{"formula": "indium chromium bromide InCrBr3", "sg": "No. 14", "xc": "r2SCAN+U+rVV10", "centroid of the occupied Br 4p PDOS (E_VBM = 0) [eV]": -3.14}
{"formula": "silver scandium tin sulfide Ag2Sc2SnS6", "sg": "No. 12", "xc": "HSE", "computed smallest valence-to-conduction band separation at the same k-point [eV]": 1.76, "computed band gap in the presence of spin-orbit coupling [eV]": 1.53, "computed lowest direct bandgap including spin-orbit interaction [eV]": 1.75}
{"formula": "CaNi4Sn", "sg": "F-43m", "xc": "r²SCAN", "unscreened Drude plasma frequency ħω_p [eV]": 3.39, "lowest plasmon energy [eV]": 10.80, "plasmonic quality factor −ε1/ε2 at 633 nm": 0.29, "solar absorptance of an opaque sample [%]": 39, "visible light transmittance of a 10 nm film [%]": 34, "average interband contribution to Im(ε) in the 800–2500 nm range": 50}
{"formula": "sodium calcium zirconium oxide Na2CaZrO4", "sg": "No. 10", "xc": "r²SCAN", "m*_DOS (electrons) [m0]": 1.7, "Nc at 300 K [cm⁻³]": 5.5e+19, "energy offset of the second conduction band from the first [eV]": 1.05, "hole mass [m0]": 1.7, "valence-band density-of-states effective mass [m0]": 2.8, "Nv at 300 K [cm⁻³]": 1.2e+20}
{"formula": "YNi2Zn5", "sg": "Immm", "xc": "r²SCAN", "volume [A^3/atom]": 15.4}
{"formula": "calcium rhodium arsenide Ca2Rh2As", "sg": "No. 43", "xc": "r²SCAN", "CIELAB lightness L*": 72, "CIELAB a*": 2, "colour coordinate b*": -1, "C* value in CIELAB color space": 2}
{"formula": "Nb-Pd-Pt compound NbPd2Pt9", "sg": "No. 123", "xc": "r²SCAN", "interband part of Im ε(ω) at a photon energy of 0.5 eV": 164, "interband part of Im ε(ω) at a photon energy of 0.75 eV": 98, "interband part of Im ε(ω) at a photon energy of 1 eV": 69, "interband part of Im ε(ω) at a photon energy of 1.25 eV": 51, "interband part of Im ε(ω) at a photon energy of 1.5 eV": 43, "interband part of Im ε(ω) at a photon energy of 2 eV": 27}
{"formula": "HfNiCuAl", "sg": "P-3m1", "xc": "r²SCAN", "Ni NQCC (absolute value) [MHz]": 1.19, "highest Ni NQR frequency [MHz]": 0.596, "Vzz at the Cu nucleus [×10²¹ V/m²]": -1.31, "quadrupole asymmetry parameter for copper": 0.00, "Cu NQCC (absolute value) [MHz]": 6.95, "highest Cu NQR frequency [MHz]": 3.47}
{"formula": "Ba-Sr-Ir compound Ba3Sr2Ir", "sg": "No. 15", "xc": "r2SCAN+rVV10", "(ρλ)_max (worst transport axis) [×10⁻¹⁶ Ω m²]": 56.6, "current spin polarization [%]": -10}
{"formula": "hafnium vanadium boride HfVB4", "sg": "No. 191", "xc": "r²SCAN", "optical dielectric constant (real part, 633 nm)": -4.3, "imaginary dielectric function ε2(633 nm)": 16}
{"formula": "Cs4CdZnPb2", "sg": "C2/m", "xc": "r2SCAN shifted to the HSE06 gap", "computed absorption edge offset above Eg [eV]": 0.30, "direct absorption onset at α = 10 μm⁻¹ [eV]": 1.40, "direct absorption coefficient at 589 nm [per μm]": 66, "ideal solar cell efficiency for a 0.5 μm thick absorber with direct absorption only [%]": 18.3}
{"formula": "Ti-V-Mo compound Ti2V2Mo", "sg": "No. 12", "xc": "r²SCAN", "formation energy [eV/atom]": -0.02}